Calculated properties

When Ge2 Ir1 Si1 Sr1 (I4mm) is calculated with r2SCAN, the mean Bader charge (Sr) is 1.39 e, the mean Bader charge (Ir) is -1.48 e, the mean Bader charge (Ge) is -0.02 e and the mean Bader charge (Si) is 0.13 e. When Au1 Ba2 P1 Pd6 (C2/m) is calculated with r2SCAN, the mean Bader charge (Ba) is 1.33 e, the mean Bader charge (Pd) is -0.34 e, the mean Bader charge (Au) is -0.61 e and the mean Bader charge (P) is -0.03 e. We ran r2SCAN on Ca6 Pd5 (Immm) and found that its mean Bader charge (Ca) is 1.31 e and its mean Bader charge (Pd) is -1.57 e. When Cd2 I8 Np1 (C2/m) is calculated with r²SCAN+rVV10, the mean Bader charge (Cd) is 0.80 e, the mean Bader charge (Np) is 1.90 e and the mean Bader charge (I) is -0.44 e. When Am1 S2 Tl1 (R-3m) is calculated with r²SCAN+rVV10, the mean Bader charge (Tl) is 0.59 e, the mean Bader charge (Am) is 1.72 e and the mean Bader charge (S) is -1.15 e. When Rh1 Si3 Y2 (P6/mmm) is calculated with r2SCAN, the mean Bader charge (Y) is 1.74 e, the mean Bader charge (Rh) is -1.55 e and the mean Bader charge (Si) is -0.64 e. When Ba2 H7 O7 Tl1 (C2/c) is calculated with r2SCAN, the mean Bader charge (Tl) is 1.63 e, the mean Bader charge (Ba) is 1.66 e, the mean Bader charge (O) is -1.27 e and the mean Bader charge (H) is 0.56 e. When N1 Sn1 Ti2 (R3m) is calculated with r2SCAN, the mean Bader charge (Ti) is 1.39 e, the mean Bader charge (Sn) is -0.87 e and the mean Bader charge (N) is -1.92 e. We ran r2SCAN on Pt6AuIn (P4/mmm) and found that its mean Bader charge (Pt) is -0.21 e, its mean Bader charge (Au) is 0.06 e and its mean Bader charge (In) is 1.19 e. When Cr2 La3 N6 (I4/mmm) is calculated with r2SCAN, the mean Bader charge (La) is 1.89 e, the mean Bader charge (Cr) is 1.64 e and the mean Bader charge (N) is -1.49 e. When La2Pd4AgSb3 (P-4m2) is calculated with r2SCAN, the mean Bader charge (La) is 1.63 e, the mean Bader charge (Pd) is -0.67 e, the mean Bader charge (Ag) is -0.13 e and the mean Bader charge (Sb) is -0.15 e. When Hf1 Mg1 Ta1 (Cmme) is calculated with r2SCAN, the mean Bader charge (Mg) is 0.79 e, the mean Bader charge (Hf) is -0.48 e and the mean Bader charge (Ta) is -0.24 e. When C2 Li1 Na5 Ni2 O14 P2 (Pm) is calculated with r²SCAN+U, the mean Bader charge (Na) is 0.89 e, the mean Bader charge (Li) is 0.91 e, the mean Bader charge (Ni) is 1.39 e, the mean Bader charge (C) is 2.34 e, the mean Bader charge (P) is 3.86 e and the mean Bader charge (O) is -1.47 e. We ran r2SCAN on B2 Co2 Y1 (C2/c) and found that its mean Bader charge (Y) is 1.74 e, its mean Bader charge (Co) is -0.28 e and its mean Bader charge (B) is -0.59 e. When In1 Pd1 Sr1 (Pbcm) is calculated with r2SCAN, the mean Bader charge (Sr) is 1.32 e, the mean Bader charge (Pd) is -1.17 e and the mean Bader charge (In) is -0.15 e. When C16H13Cl (P-1) is calculated with r²SCAN+rVV10, the mean Bader charge (C) is -0.03 e, the mean Bader charge (H) is 0.06 e and the mean Bader charge (Cl) is -0.26 e. When cesium tribromocuprate(II) (CsCuBr3) (C222_1) is calculated with r²SCAN+U+rVV10, the mean Bader charge (Cs) is 0.85 e, the mean Bader charge (Cu) is 0.79 e and the mean Bader charge (Br) is -0.55 e. We ran r²SCAN+rVV10 on Fr2 Li1 Nb1 Se4 (Fddd) and found that its mean Bader charge (Fr) is 0.82 e, its mean Bader charge (Li) is 0.87 e, its mean Bader charge (Nb) is 1.68 e and its mean Bader charge (Se) is -1.05 e. When Cs3Np2OCl10 (C2/m) is calculated with r²SCAN+U, the mean Bader charge (Cs) is 0.90 e, the mean Bader charge (Np) is 2.46 e, the mean Bader charge (O) is -1.03 e and the mean Bader charge (Cl) is -0.66 e. When Fr3Y(AsO4)2 (P-3m1) is calculated with r2SCAN, the mean Bader charge (Fr) is 0.88 e, the mean Bader charge (Y) is 2.34 e, the mean Bader charge (As) is 2.80 e and the mean Bader charge (O) is -1.32 e. We ran r2SCAN on ordered Ta0.5Nb0.5Mn (Fm-3m) and found that its mean Bader charge (Ta) is 0.66 e, its mean Bader charge (Nb) is 0.81 e and its mean Bader charge (Mn) is -0.74 e. When Cu4 Y2 Zn5 (Immm) is calculated with r2SCAN, the mean Bader charge (Y) is 1.63 e, the mean Bader charge (Cu) is -0.54 e and the mean Bader charge (Zn) is -0.22 e. We ran r2SCAN on Zr2Co2In (Cmmm) and found that its mean Bader charge (Zr) is 1.40 e, its mean Bader charge (Co) is -1.06 e and its mean Bader charge (In) is -0.69 e. When CoNi7 (P-6m2) is calculated with r2SCAN, the mean Bader charge (Co) is 0.21 e and the mean Bader charge (Ni) is -0.03 e.